* subsurface interstitial O under the Si/Ti-terminated TiSi(210) surface, axes b < c < a, the most weakly bound atom of an adsorbed layer of 10.3 O atoms/nm² (10 per cell), with the others left on the surface, most stable site 2.15 to 4.3 Å deep: RPBE on rescaled rev-vdW-DF2 geometries (remark: the same calculation in rev-vdW-DF2 missed its lab check on pure metals) relative energy (on-surface oxygen taken as zero) 2.02 eV
* subsurface interstitial O under the Ru(0001) surface, the most weakly bound atom of an adsorbed layer of 10.5 O atoms/nm² (6 per cell), with the others left on the surface, most stable site 2.15 to 4.3 Å deep: r²SCAN+rVV10 on rescaled rev-vdW-DF2 geometries (remark: the same calculation in rev-vdW-DF2 missed its lab check on pure metals) relative energy (on-surface oxygen taken as zero) 3.30 eV